Relaxed structures from a DFT study of CF3C(O)CC(CF3)O adsorbed on Al/Cu-terminated η2-CuAl(001) (axes b < c < a)

They can include metastable forms and reference structures, such as a clean host or a free molecule. Learned potentials proposed many of the starting structures, and made any amorphous part.

A slab (Al72C5Cu66F6O2), relaxed in rev-vdW-DF2 with the first 96 atoms held:
151
Lattice="12.7364 0 0 -3.9308 11.6078 0 0 0 30" pbc="T T F"
Al 2.988 1.012 6
Al 9.356 1.012 6
Cu 0.957 2.48 6.026
Cu 7.325 2.48 6.026
Al 1.677 4.881 6
Al 8.045 4.881 6
Cu -0.354 6.35 6.026
Cu 6.015 6.35 6.026
Al 0.367 8.75 6
Al 6.735 8.75 6
Cu -1.664 10.219 6.026
Cu 4.704 10.219 6.026
Al 0.236 0.08 6.053
Al 6.604 0.08 6.053
Al -1.074 3.949 6.053
Al 5.294 3.949 6.053
Al -2.385 7.819 6.053
Al 3.984 7.819 6.053
Cu 3.058 3.192 7.314
Cu 9.426 3.192 7.314
Cu 1.748 7.061 7.314
Cu 8.116 7.061 7.314
Cu 0.438 10.931 7.314
Cu 6.806 10.931 7.314
Cu 5.284 1.789 7.399
Cu 11.652 1.789 7.399
Cu 3.973 5.659 7.399
Cu 10.341 5.659 7.399
Cu 2.663 9.528 7.399
Cu 9.031 9.528 7.399
Al 0.909 2.464 8.638
Al 7.277 2.464 8.638
Al -0.401 6.334 8.638
Al 5.967 6.334 8.638
Al -1.711 10.203 8.638
Al 4.657 10.203 8.638
Al 3.487 1.181 8.86
Al 9.855 1.181 8.86
Al 2.177 5.05 8.86
Al 8.545 5.05 8.86
Al 0.866 8.919 8.86
Al 7.235 8.919 8.86
Al 4.754 3.767 9.083
Al 11.123 3.767 9.083
Al 3.444 7.636 9.083
Al 9.812 7.636 9.083
Al 2.134 11.505 9.083
Al 8.502 11.505 9.083
Cu 1.69 0.572 10.321
Cu 8.059 0.572 10.321
Cu 0.38 4.442 10.321
Cu 6.748 4.442 10.321
Cu -0.93 8.311 10.321
Cu 5.438 8.311 10.321
Cu 2.605 3.039 10.406
Cu 8.974 3.039 10.406
Cu 1.295 6.908 10.406
Cu 7.663 6.908 10.406
Cu -0.015 10.777 10.406
Cu 6.353 10.777 10.406
Al 3.986 1.35 11.72
Al 10.354 1.35 11.72
Al 0.37 2.282 11.668
Al 6.738 2.282 11.668
Cu 4.707 3.75 11.694
Cu 11.075 3.75 11.694
Al 2.676 5.219 11.72
Al 9.044 5.219 11.72
Al -0.941 6.151 11.668
Al 5.427 6.151 11.668
Cu 3.397 7.62 11.694
Cu 9.765 7.62 11.694
Al 1.366 9.088 11.72
Al 7.734 9.088 11.72
Al -2.251 10.02 11.668
Al 4.117 10.02 11.668
Cu 2.086 11.489 11.694
Cu 8.455 11.489 11.694
Cu 1.75 0.593 12.982
Cu 8.119 0.593 12.982
Cu 0.44 4.462 12.982
Cu 6.808 4.462 12.982
Cu -0.87 8.331 12.982
Cu 5.498 8.331 12.982
Cu 2.666 3.059 13.067
Cu 9.034 3.059 13.067
Cu 1.355 6.928 13.067
Cu 7.723 6.928 13.067
Cu 0.045 10.798 13.067
Cu 6.413 10.798 13.067
Al 4.659 3.734 14.305
Al 11.028 3.734 14.305
Al 3.349 7.604 14.305
Al 9.717 7.604 14.305
Al 2.039 11.473 14.305
Al 8.407 11.473 14.305
Al 7.22 2.446 14.548
Al 5.904 6.309 14.547
Al -1.768 10.18 14.544
Al 4.594 10.181 14.543
Al 0.885 2.459 14.592
Al -0.421 6.325 14.593
Al 3.452 1.142 14.748
Al 2.148 5.04 14.73
Al 8.488 5.029 14.749
Al 9.794 1.16 14.76
Al 0.814 8.925 14.755
Al 7.174 8.899 14.771
Cu 11.782 1.873 16.035
Cu 10.501 5.667 16.039
Cu 1.224 0.426 16.14
Cu 5.438 1.844 16.078
Cu -0.064 4.296 16.117
Cu 4.126 5.711 16.082
Cu -1.382 8.133 16.144
Cu 2.82 9.571 16.081
Cu 9.187 9.578 16.068
Cu 7.602 0.424 16.173
Cu 6.281 4.271 16.18
Cu 4.968 8.151 16.181
Al 3.92 3.491 17.141
Al 9.081 7.364 17.135
Al 1.365 11.239 17.144
Cu 3.313 1.116 17.245
Cu 1.98 4.993 17.224
Cu 8.429 4.982 17.248
Al 2.623 7.348 17.163
Al 7.775 11.274 17.165
Cu 9.736 1.155 17.279
Al 7.796 2.636 17.292
Al 6.416 6.47 17.301
Cu 0.691 8.847 17.261
Cu 7.093 8.868 17.285
Al -1.308 10.333 17.317
Al 5.106 10.365 17.304
Al 1.212 2.536 17.522
Al 10.573 3.568 17.526
Al -0.12 6.433 17.567
O 0.468 2.313 19.15
O -1.112 6.401 19.178
C -1.174 4.046 19.317
C -1.564 5.334 19.738
C -0.109 3.336 19.761
F 9.014 6.259 20.204
F 1.93 4.074 20.728
C 10.065 5.596 20.77
C 0.651 3.717 21.03
F 9.595 4.45 21.29
F 0.093 4.76 21.69
F 10.525 6.371 21.772
F 0.716 2.676 21.887

A slab (Al72C5Cu66F6O2), relaxed in rev-vdW-DF2 with the first 96 atoms held:
151
Lattice="12.7364 0 0 -3.9308 11.6078 0 0 0 30" pbc="T T F"
Al 2.988 1.012 6
Al 9.356 1.012 6
Cu 0.957 2.48 6.026
Cu 7.325 2.48 6.026
Al 1.677 4.881 6
Al 8.045 4.881 6
Cu -0.354 6.35 6.026
Cu 6.015 6.35 6.026
Al 0.367 8.75 6
Al 6.735 8.75 6
Cu -1.664 10.219 6.026
Cu 4.704 10.219 6.026
Al 0.236 0.08 6.053
Al 6.604 0.08 6.053
Al -1.074 3.949 6.053
Al 5.294 3.949 6.053
Al -2.385 7.819 6.053
Al 3.984 7.819 6.053
Cu 3.058 3.192 7.314
Cu 9.426 3.192 7.314
Cu 1.748 7.061 7.314
Cu 8.116 7.061 7.314
Cu 0.438 10.931 7.314
Cu 6.806 10.931 7.314
Cu 5.284 1.789 7.399
Cu 11.652 1.789 7.399
Cu 3.973 5.659 7.399
Cu 10.341 5.659 7.399
Cu 2.663 9.528 7.399
Cu 9.031 9.528 7.399
Al 0.909 2.464 8.638
Al 7.277 2.464 8.638
Al -0.401 6.334 8.638
Al 5.967 6.334 8.638
Al -1.711 10.203 8.638
Al 4.657 10.203 8.638
Al 3.487 1.181 8.86
Al 9.855 1.181 8.86
Al 2.177 5.05 8.86
Al 8.545 5.05 8.86
Al 0.866 8.919 8.86
Al 7.235 8.919 8.86
Al 4.754 3.767 9.083
Al 11.123 3.767 9.083
Al 3.444 7.636 9.083
Al 9.812 7.636 9.083
Al 2.134 11.505 9.083
Al 8.502 11.505 9.083
Cu 1.69 0.572 10.321
Cu 8.059 0.572 10.321
Cu 0.38 4.442 10.321
Cu 6.748 4.442 10.321
Cu -0.93 8.311 10.321
Cu 5.438 8.311 10.321
Cu 2.605 3.039 10.406
Cu 8.974 3.039 10.406
Cu 1.295 6.908 10.406
Cu 7.663 6.908 10.406
Cu -0.015 10.777 10.406
Cu 6.353 10.777 10.406
Al 3.986 1.35 11.72
Al 10.354 1.35 11.72
Al 0.37 2.282 11.668
Al 6.738 2.282 11.668
Cu 4.707 3.75 11.694
Cu 11.075 3.75 11.694
Al 2.676 5.219 11.72
Al 9.044 5.219 11.72
Al -0.941 6.151 11.668
Al 5.427 6.151 11.668
Cu 3.397 7.62 11.694
Cu 9.765 7.62 11.694
Al 1.366 9.088 11.72
Al 7.734 9.088 11.72
Al -2.251 10.02 11.668
Al 4.117 10.02 11.668
Cu 2.086 11.489 11.694
Cu 8.455 11.489 11.694
Cu 1.75 0.593 12.982
Cu 8.119 0.593 12.982
Cu 0.44 4.462 12.982
Cu 6.808 4.462 12.982
Cu -0.87 8.331 12.982
Cu 5.498 8.331 12.982
Cu 2.666 3.059 13.067
Cu 9.034 3.059 13.067
Cu 1.355 6.928 13.067
Cu 7.723 6.928 13.067
Cu 0.045 10.798 13.067
Cu 6.413 10.798 13.067
Al 4.659 3.734 14.305
Al 11.028 3.734 14.305
Al 3.349 7.604 14.305
Al 9.717 7.604 14.305
Al 2.039 11.473 14.305
Al 8.407 11.473 14.305
Al 0.85 2.445 14.543
Al 7.215 2.445 14.543
Al 5.91 6.314 14.549
Al 4.593 10.178 14.546
Al -0.422 6.329 14.594
Al -1.735 10.193 14.591
Al 3.435 1.19 14.748
Al 8.489 5.034 14.748
Al 0.838 8.909 14.73
Al 9.795 1.158 14.771
Al 2.139 5.013 14.754
Al 7.173 8.898 14.762
Cu 10.475 5.748 16.038
Cu 9.186 9.54 16.036
Cu 1.23 0.403 16.142
Cu 5.441 1.837 16.078
Cu 11.806 1.843 16.067
Cu -0.086 4.306 16.141
Cu 4.122 5.721 16.08
Cu -1.37 8.158 16.116
Cu 2.819 9.572 16.085
Cu 7.585 0.409 16.182
Cu 6.284 4.297 16.171
Cu 4.981 8.145 16.18
Al 3.981 3.51 17.141
Al 10.379 3.535 17.135
Al 1.3 11.209 17.138
Cu 3.31 1.124 17.245
Cu 8.416 5.033 17.249
Al 2.625 7.361 17.167
Cu 0.678 8.836 17.225
Al 7.783 11.243 17.164
Cu 9.71 1.133 17.284
Al 1.308 2.604 17.317
Al 7.719 2.627 17.299
Cu 1.993 4.999 17.261
Al 6.488 6.512 17.292
Cu 7.123 8.867 17.279
Al 5.109 10.343 17.305
Al 9.259 7.46 17.528
Al -1.429 10.327 17.524
Al -0.118 6.421 17.566
O -0.929 5.837 19.174
O -2.148 10.05 19.153
C -2.401 7.675 19.317
C -1.926 6.416 19.743
C -1.986 8.886 19.763
F 9.6 4.41 20.224
F 0.09 9.533 20.719
C 10.102 5.546 20.793
C -1.142 9.041 21.027
F 9.08 6.202 21.369
F -0.949 7.872 21.684
F 10.966 5.159 21.751
F -1.717 9.907 21.889

A slab (Al72C5Cu66F6O2), relaxed in rev-vdW-DF2 with the first 96 atoms held:
151
Lattice="12.7364 0 0 -3.9308 11.6078 0 0 0 30" pbc="T T F"
Al 2.988 1.012 6
Al 9.356 1.012 6
Cu 0.957 2.48 6.026
Cu 7.325 2.48 6.026
Al 1.677 4.881 6
Al 8.045 4.881 6
Cu -0.354 6.35 6.026
Cu 6.015 6.35 6.026
Al 0.367 8.75 6
Al 6.735 8.75 6
Cu -1.664 10.219 6.026
Cu 4.704 10.219 6.026
Al 0.236 0.08 6.053
Al 6.604 0.08 6.053
Al -1.074 3.949 6.053
Al 5.294 3.949 6.053
Al -2.385 7.819 6.053
Al 3.984 7.819 6.053
Cu 3.058 3.192 7.314
Cu 9.426 3.192 7.314
Cu 1.748 7.061 7.314
Cu 8.116 7.061 7.314
Cu 0.438 10.931 7.314
Cu 6.806 10.931 7.314
Cu 5.284 1.789 7.399
Cu 11.652 1.789 7.399
Cu 3.973 5.659 7.399
Cu 10.341 5.659 7.399
Cu 2.663 9.528 7.399
Cu 9.031 9.528 7.399
Al 0.909 2.464 8.638
Al 7.277 2.464 8.638
Al -0.401 6.334 8.638
Al 5.967 6.334 8.638
Al -1.711 10.203 8.638
Al 4.657 10.203 8.638
Al 3.487 1.181 8.86
Al 9.855 1.181 8.86
Al 2.177 5.05 8.86
Al 8.545 5.05 8.86
Al 0.866 8.919 8.86
Al 7.235 8.919 8.86
Al 4.754 3.767 9.083
Al 11.123 3.767 9.083
Al 3.444 7.636 9.083
Al 9.812 7.636 9.083
Al 2.134 11.505 9.083
Al 8.502 11.505 9.083
Cu 1.69 0.572 10.321
Cu 8.059 0.572 10.321
Cu 0.38 4.442 10.321
Cu 6.748 4.442 10.321
Cu -0.93 8.311 10.321
Cu 5.438 8.311 10.321
Cu 2.605 3.039 10.406
Cu 8.974 3.039 10.406
Cu 1.295 6.908 10.406
Cu 7.663 6.908 10.406
Cu -0.015 10.777 10.406
Cu 6.353 10.777 10.406
Al 3.986 1.35 11.72
Al 10.354 1.35 11.72
Al 0.37 2.282 11.668
Al 6.738 2.282 11.668
Cu 4.707 3.75 11.694
Cu 11.075 3.75 11.694
Al 2.676 5.219 11.72
Al 9.044 5.219 11.72
Al -0.941 6.151 11.668
Al 5.427 6.151 11.668
Cu 3.397 7.62 11.694
Cu 9.765 7.62 11.694
Al 1.366 9.088 11.72
Al 7.734 9.088 11.72
Al -2.251 10.02 11.668
Al 4.117 10.02 11.668
Cu 2.086 11.489 11.694
Cu 8.455 11.489 11.694
Cu 1.75 0.593 12.982
Cu 8.119 0.593 12.982
Cu 0.44 4.462 12.982
Cu 6.808 4.462 12.982
Cu -0.87 8.331 12.982
Cu 5.498 8.331 12.982
Cu 2.666 3.059 13.067
Cu 9.034 3.059 13.067
Cu 1.355 6.928 13.067
Cu 7.723 6.928 13.067
Cu 0.045 10.798 13.067
Cu 6.413 10.798 13.067
Al 4.659 3.734 14.305
Al 11.028 3.734 14.305
Al 3.349 7.604 14.305
Al 9.717 7.604 14.305
Al 2.039 11.473 14.305
Al 8.407 11.473 14.305
Al 0.85 2.446 14.543
Al 7.216 2.445 14.542
Al 5.911 6.314 14.549
Al 4.593 10.178 14.546
Al -0.421 6.329 14.596
Al -1.735 10.191 14.592
Al 3.435 1.19 14.747
Al 8.489 5.034 14.746
Al 0.838 8.909 14.73
Al 9.795 1.158 14.77
Al 2.139 5.013 14.755
Al 7.172 8.898 14.762
Cu 10.474 5.749 16.039
Cu 9.185 9.54 16.037
Cu 1.231 0.403 16.142
Cu 5.441 1.837 16.077
Cu 11.806 1.844 16.068
Cu -0.087 4.308 16.145
Cu 4.122 5.721 16.079
Cu -1.373 8.154 16.124
Cu 2.819 9.574 16.083
Cu 7.585 0.41 16.18
Cu 6.284 4.297 16.169
Cu 4.979 8.146 16.181
Al 3.982 3.51 17.141
Al 10.378 3.537 17.137
Al 1.302 11.211 17.138
Cu 3.311 1.124 17.245
Cu 8.414 5.034 17.246
Al 2.626 7.362 17.167
Cu 0.681 8.838 17.222
Al 7.782 11.244 17.164
Cu 9.71 1.134 17.282
Al 1.309 2.604 17.316
Al 7.719 2.628 17.299
Cu 1.996 4.999 17.261
Al 6.485 6.512 17.293
Cu 7.119 8.868 17.28
Al 5.107 10.344 17.305
Al 9.247 7.457 17.531
Al -1.425 10.327 17.52
Al -0.108 6.425 17.573
O -0.918 5.853 19.181
O -2.139 10.048 19.15
C -2.413 7.675 19.321
C -1.951 6.403 19.717
C -1.982 8.883 19.758
F 9.816 4.255 20.164
C 10.029 5.492 20.697
F 0.087 9.536 20.721
F 8.833 6.01 21.03
C -1.144 9.039 21.028
F -0.95 7.873 21.684
F 10.748 5.313 21.824
F -1.724 9.905 21.888

A slab (Al72C5Cu66F6O2), relaxed in rev-vdW-DF2 with the first 96 atoms held:
151
Lattice="12.7364 0 0 -3.9308 11.6078 0 0 0 30" pbc="T T F"
Al 2.988 1.012 6
Al 9.356 1.012 6
Cu 0.957 2.48 6.026
Cu 7.325 2.48 6.026
Al 1.677 4.881 6
Al 8.045 4.881 6
Cu -0.354 6.35 6.026
Cu 6.015 6.35 6.026
Al 0.367 8.75 6
Al 6.735 8.75 6
Cu -1.664 10.219 6.026
Cu 4.704 10.219 6.026
Al 0.236 0.08 6.053
Al 6.604 0.08 6.053
Al -1.074 3.949 6.053
Al 5.294 3.949 6.053
Al -2.385 7.819 6.053
Al 3.984 7.819 6.053
Cu 3.058 3.192 7.314
Cu 9.426 3.192 7.314
Cu 1.748 7.061 7.314
Cu 8.116 7.061 7.314
Cu 0.438 10.931 7.314
Cu 6.806 10.931 7.314
Cu 5.284 1.789 7.399
Cu 11.652 1.789 7.399
Cu 3.973 5.659 7.399
Cu 10.341 5.659 7.399
Cu 2.663 9.528 7.399
Cu 9.031 9.528 7.399
Al 0.909 2.464 8.638
Al 7.277 2.464 8.638
Al -0.401 6.334 8.638
Al 5.967 6.334 8.638
Al -1.711 10.203 8.638
Al 4.657 10.203 8.638
Al 3.487 1.181 8.86
Al 9.855 1.181 8.86
Al 2.177 5.05 8.86
Al 8.545 5.05 8.86
Al 0.866 8.919 8.86
Al 7.235 8.919 8.86
Al 4.754 3.767 9.083
Al 11.123 3.767 9.083
Al 3.444 7.636 9.083
Al 9.812 7.636 9.083
Al 2.134 11.505 9.083
Al 8.502 11.505 9.083
Cu 1.69 0.572 10.321
Cu 8.059 0.572 10.321
Cu 0.38 4.442 10.321
Cu 6.748 4.442 10.321
Cu -0.93 8.311 10.321
Cu 5.438 8.311 10.321
Cu 2.605 3.039 10.406
Cu 8.974 3.039 10.406
Cu 1.295 6.908 10.406
Cu 7.663 6.908 10.406
Cu -0.015 10.777 10.406
Cu 6.353 10.777 10.406
Al 3.986 1.35 11.72
Al 10.354 1.35 11.72
Al 0.37 2.282 11.668
Al 6.738 2.282 11.668
Cu 4.707 3.75 11.694
Cu 11.075 3.75 11.694
Al 2.676 5.219 11.72
Al 9.044 5.219 11.72
Al -0.941 6.151 11.668
Al 5.427 6.151 11.668
Cu 3.397 7.62 11.694
Cu 9.765 7.62 11.694
Al 1.366 9.088 11.72
Al 7.734 9.088 11.72
Al -2.251 10.02 11.668
Al 4.117 10.02 11.668
Cu 2.086 11.489 11.694
Cu 8.455 11.489 11.694
Cu 1.75 0.593 12.982
Cu 8.119 0.593 12.982
Cu 0.44 4.462 12.982
Cu 6.808 4.462 12.982
Cu -0.87 8.331 12.982
Cu 5.498 8.331 12.982
Cu 2.666 3.059 13.067
Cu 9.034 3.059 13.067
Cu 1.355 6.928 13.067
Cu 7.723 6.928 13.067
Cu 0.045 10.798 13.067
Cu 6.413 10.798 13.067
Al 4.659 3.734 14.305
Al 11.028 3.734 14.305
Al 3.349 7.604 14.305
Al 9.717 7.604 14.305
Al 2.039 11.473 14.305
Al 8.407 11.473 14.305
Al 0.85 2.446 14.543
Al 7.215 2.445 14.543
Al 5.91 6.314 14.55
Al 4.593 10.178 14.546
Al -0.421 6.329 14.594
Al -1.735 10.193 14.592
Al 3.435 1.19 14.748
Al 8.489 5.033 14.748
Al 0.838 8.909 14.731
Al 9.795 1.158 14.771
Al 2.139 5.013 14.755
Al 7.172 8.898 14.762
Cu 10.474 5.748 16.038
Cu 9.186 9.54 16.036
Cu 1.23 0.403 16.142
Cu 5.44 1.837 16.078
Cu 11.806 1.843 16.068
Cu -0.086 4.307 16.142
Cu 4.122 5.721 16.08
Cu -1.371 8.157 16.117
Cu 2.819 9.573 16.084
Cu 7.585 0.409 16.182
Cu 6.284 4.297 16.171
Cu 4.98 8.145 16.181
Al 3.981 3.511 17.141
Al 10.379 3.536 17.135
Al 1.3 11.209 17.138
Cu 3.31 1.124 17.245
Cu 8.415 5.034 17.248
Al 2.625 7.361 17.167
Cu 0.678 8.836 17.225
Al 7.783 11.244 17.164
Cu 9.71 1.133 17.283
Al 1.308 2.604 17.317
Al 7.719 2.627 17.299
Cu 1.993 4.999 17.262
Al 6.487 6.512 17.293
Cu 7.122 8.867 17.279
Al 5.108 10.343 17.305
Al 9.256 7.459 17.527
Al -1.429 10.327 17.523
Al -0.117 6.422 17.568
O -0.929 5.841 19.175
O -2.151 10.051 19.152
C -2.405 7.676 19.316
C -1.933 6.416 19.739
C -1.99 8.887 19.762
F 9.632 4.383 20.209
F 0.082 9.532 20.727
C 10.087 5.538 20.776
C -1.153 9.044 21.031
F 9.033 6.173 21.316
F -0.966 7.876 21.691
F 10.933 5.185 21.764
F -1.73 9.913 21.887
